Rh2MnSe4 [Fd-3m] by r²SCAN → isochoric specific heat at 298 K 0.283 J/(g K)
CdC2O2N2H6I2 [P-1], holes by r2SCAN+SOC → Seebeck coefficient at 900 K (doping 1e+18 per cm³) 704 μV/K, Seebeck coefficient at 900 K (doping 1e+19 per cm³) 505 μV/K, Seebeck coefficient at 900 K (doping 1e+20 per cm³) 306 μV/K, Seebeck coefficient at 900 K (doping 1e+21 per cm³) 97 μV/K